harmonic transition-state theory on r²SCAN+rVV10//rev-vdW-DF2 gives the reaction (CH3)3CNH2* → CH3C(CH2)(CH3)NH2* + H* on Ir(111) precovered with 11.6 F per nm² (1.03 nm² cell) (remark: the same calculation in rev-vdW-DF2 missed its lab check on clean surfaces' barriers; may be too fast, as any rise to the separated fragments isn't counted) a log₁₀ of the forward rate constant k$_f$ (s⁻¹) at 200 °C of 8.8, a log₁₀ of the forward rate constant k$_f$ (s⁻¹) at 300 °C of 9.5 and a log₁₀ of the forward rate constant k$_f$ (s⁻¹) at 400 °C of 10.0.
harmonic transition-state theory on optB88-vdW//rev-vdW-DF2 predicts that *CHCHCHCHCHO + *O → *CHCHCCHCHO + *OH on Ru(0001) (remark: the same calculation in rev-vdW-DF2 missed its lab check on barriers) has a log10 of the forward rate coefficient in s⁻¹ per surface site at 200 °C, for unit coverages of the reactants of -1.6, a log10 of the forward rate coefficient in s⁻¹ per surface site at 300 °C, for unit coverages of the reactants of 1.0, a log10 of the forward rate coefficient in s⁻¹ per surface site at 400 °C, for unit coverages of the reactants of 2.9 and a lg(k$_{rev}$/s⁻¹) at 300 °C, site-normalised, unit coverages of 4.4.
harmonic transition-state theory on rev-vdW-DF2 predicts that the reaction CF3C(O)2CHC(CF3)O* → hfac* + O* on Rh(211) (hfac: hexafluoroacetylacetonate) (remark: this method missed its lab check on barriers) has a log₁₀ of the forward rate constant k$_f$ (s⁻¹) at 200 °C of 9.5, a log₁₀ of the forward rate constant k$_f$ (s⁻¹) at 300 °C of 10.3, a log₁₀ of the forward rate constant k$_f$ (s⁻¹) at 400 °C of 10.8 and a lg(k$_{rev}$/s⁻¹) at 300 °C, site-normalised, unit coverages of 2.0.
harmonic transition-state theory on rev-vdW-DF2 gives bond scission in Co(CO)$_3$(NO)* giving Co(CO)$_2$(NO)* and CO* on the Si-terminated (111) facet of CoSi$_2$ bearing 16.1 Si adatoms per nm² (surface cell area 1.12 nm²) (remark: this method missed its lab check on clean surfaces' barriers) a log₁₀ of the forward rate constant k$_f$ (s⁻¹) at 200 °C of 1.7, a log₁₀ of the forward rate constant k$_f$ (s⁻¹) at 300 °C of 3.8, a log₁₀ of the forward rate constant k$_f$ (s⁻¹) at 400 °C of 5.2, a lg(k$_{rev}$/s⁻¹) at 300 °C, site-normalised, unit coverages of 8.4 and a log10 γ at 300 °C, γ = reaction probability per gas-surface collision of -8.1.
harmonic transition-state theory on r²SCAN+rVV10//rev-vdW-DF2 gives the elementary step SiIOH* → SiOH* + I* on the Ru/Si-terminated (110) surface of RuSi in the CsCl structure type (remark: the same calculation in rev-vdW-DF2 missed its lab check on barriers) a log₁₀ of the forward rate constant k$_f$ (s⁻¹) at 200 °C of 11.7, a log₁₀ of the forward rate constant k$_f$ (s⁻¹) at 300 °C of 11.8, a log₁₀ of the forward rate constant k$_f$ (s⁻¹) at 400 °C of 11.9 and a lg(k$_{rev}$/s⁻¹) at 300 °C, site-normalised, unit coverages of 7.4.
harmonic transition-state theory on r²SCAN+rVV10//rev-vdW-DF2 predicts that the reaction (EtCp)* → cyclo[C(CHCH3)CHCHCHCH]* + H* on Al-terminated RuAl(100) (remark: the same calculation in rev-vdW-DF2 missed its lab check on barriers) has a log₁₀ of the forward rate constant k$_f$ (s⁻¹) at 200 °C of 3.0, a log₁₀ of the forward rate constant k$_f$ (s⁻¹) at 300 °C of 4.6, a log₁₀ of the forward rate constant k$_f$ (s⁻¹) at 400 °C of 5.8 and a lg(k$_{rev}$/s⁻¹) at 300 °C, site-normalised, unit coverages of 3.2.
harmonic transition-state theory on rev-vdW-DF2 gives the reaction Ni(dmap)2* → Ni(dmap)* + dmap* on Al/Ni-terminated NiAl(110) (dmap: 1-dimethylamino-2-propoxide) (remark: this method missed its lab check on barriers; the barrier may be far too high, as the path may not begin at the reactant's lowest pose; DFT didn't follow the whole path) a log₁₀ of the forward rate constant k$_f$ (s⁻¹) at 200 °C of 4.5, a log₁₀ of the forward rate constant k$_f$ (s⁻¹) at 300 °C of 5.8, a log₁₀ of the forward rate constant k$_f$ (s⁻¹) at 400 °C of 6.8, a lg(k$_{rev}$/s⁻¹) at 300 °C, site-normalised, unit coverages of -6.3 and a log10 γ at 300 °C, γ = reaction probability per gas-surface collision of 0.0.
harmonic transition-state theory on r²SCAN+rVV10//rev-vdW-DF2 predicts that the reaction SiO* → O* + Si* on Si-terminated hexagonal MoSi2(10-11) (remark: the same calculation in rev-vdW-DF2 missed its lab check on barriers) has a log₁₀ of the forward rate constant k$_f$ (s⁻¹) at 200 °C of 6.9, a log₁₀ of the forward rate constant k$_f$ (s⁻¹) at 300 °C of 7.9, a log₁₀ of the forward rate constant k$_f$ (s⁻¹) at 400 °C of 8.6, a lg(k$_{rev}$/s⁻¹) at 300 °C, site-normalised, unit coverages of 4.6 and a log10 γ at 300 °C, γ = reaction probability per gas-surface collision of 0.0.
harmonic transition-state theory on optB88-vdW//rev-vdW-DF2 gives CH$_3$CH$_2$C* → CH$_3$CHC* + H* on Mo(321) (remark: the same calculation in rev-vdW-DF2 missed its lab check on barriers) a log₁₀ of the forward rate constant k$_f$ (s⁻¹) at 200 °C of 11.0, a log₁₀ of the forward rate constant k$_f$ (s⁻¹) at 300 °C of 11.4, a log₁₀ of the forward rate constant k$_f$ (s⁻¹) at 400 °C of 11.6 and a lg(k$_{rev}$/s⁻¹) at 300 °C, site-normalised, unit coverages of 6.3.
harmonic transition-state theory on r²SCAN+rVV10//rev-vdW-DF2 predicts that HF* + * → F* + H* on Si-terminated NiSi$_2$(111), with * a surface site (remark: the same calculation in rev-vdW-DF2 missed its lab check on barriers) has a log₁₀ of the forward rate constant k$_f$ (s⁻¹) at 200 °C of 8.0, a log₁₀ of the forward rate constant k$_f$ (s⁻¹) at 300 °C of 8.6, a log₁₀ of the forward rate constant k$_f$ (s⁻¹) at 400 °C of 9.0, a lg(k$_{rev}$/s⁻¹) at 300 °C, site-normalised, unit coverages of -6.6 and a log10 γ at 300 °C, γ = reaction probability per gas-surface collision of -3.5.
harmonic transition-state theory on r²SCAN+rVV10//rev-vdW-DF2 gives the reaction SiH2OC(CH3)(CHC(CH3)(O))* → SiHOC(CH3)(CHC(CH3)(O))* + H* on Ni/Si-terminated NiSi(010) (axes b < a < c) (remark: the same calculation in rev-vdW-DF2 missed its lab check on barriers) a log₁₀ of the forward rate constant k$_f$ (s⁻¹) at 200 °C of 12.3, a log₁₀ of the forward rate constant k$_f$ (s⁻¹) at 300 °C of 12.5, a log₁₀ of the forward rate constant k$_f$ (s⁻¹) at 400 °C of 12.6 and a lg(k$_{rev}$/s⁻¹) at 300 °C, site-normalised, unit coverages of 11.8.
harmonic transition-state theory on rev-vdW-DF2 gives the elementary step COH* → OH* + C* on Mo$_3$Si(110) with Si termination (remark: this method missed its lab check on barriers) a log₁₀ of the forward rate constant k$_f$ (s⁻¹) at 200 °C of 4.2, a log₁₀ of the forward rate constant k$_f$ (s⁻¹) at 300 °C of 5.6, a log₁₀ of the forward rate constant k$_f$ (s⁻¹) at 400 °C of 6.6 and a lg(k$_{rev}$/s⁻¹) at 300 °C, site-normalised, unit coverages of 1.4.
harmonic transition-state theory on r²SCAN+rVV10//rev-vdW-DF2 gives the reaction SiHN(C(CH3)(NCH3))(CH3)* → Me-amd* + SiH* on Ni-terminated δ-Ni2Si(100) (axes b < a < c) (Me-amd: N,N'-dimethylacetamidinate) (remark: the same calculation in rev-vdW-DF2 missed its lab check on barriers) a log₁₀ of the forward rate constant k$_f$ (s⁻¹) at 200 °C of 3.7, a log₁₀ of the forward rate constant k$_f$ (s⁻¹) at 300 °C of 5.3, a log₁₀ of the forward rate constant k$_f$ (s⁻¹) at 400 °C of 6.5 and a lg(k$_{rev}$/s⁻¹) at 300 °C, site-normalised, unit coverages of 7.9.
harmonic transition-state theory on rev-vdW-DF2 gives Ti(NH$_2$)Br$_3$* dissociation into TiBr$_3$* and NH$_2$* on the N/Ti-terminated TiN(100) surface (remark: this method missed its lab check on barriers) a log₁₀ of the forward rate constant k$_f$ (s⁻¹) at 200 °C of -4.4, a log₁₀ of the forward rate constant k$_f$ (s⁻¹) at 300 °C of -1.2, a log₁₀ of the forward rate constant k$_f$ (s⁻¹) at 400 °C of 1.0 and a lg(k$_{rev}$/s⁻¹) at 300 °C, site-normalised, unit coverages of 11.0.
harmonic transition-state theory on RPBE//rev-vdW-DF2 predicts that CHCHCHCHCHO* → CHCHCHCCHO* + H* on Cu(111) has a log₁₀ of the forward rate constant k$_f$ (s⁻¹) at 200 °C of 4.2, a log₁₀ of the forward rate constant k$_f$ (s⁻¹) at 300 °C of 5.7, a log₁₀ of the forward rate constant k$_f$ (s⁻¹) at 400 °C of 6.8 and a lg(k$_{rev}$/s⁻¹) at 300 °C, site-normalised, unit coverages of 7.9.
harmonic transition-state theory on optB88-vdW//rev-vdW-DF2 predicts that HF* + * → F* + H* on Si-terminated Mo$_5$Si$_3$(110), with * a surface site (remark: the same calculation in rev-vdW-DF2 missed its lab check on barriers) has a log₁₀ of the forward rate constant k$_f$ (s⁻¹) at 200 °C of 9.4, a log₁₀ of the forward rate constant k$_f$ (s⁻¹) at 300 °C of 9.7, a log₁₀ of the forward rate constant k$_f$ (s⁻¹) at 400 °C of 10.0, a lg(k$_{rev}$/s⁻¹) at 300 °C, site-normalised, unit coverages of -2.2 and a log10 γ at 300 °C, γ = reaction probability per gas-surface collision of -2.2.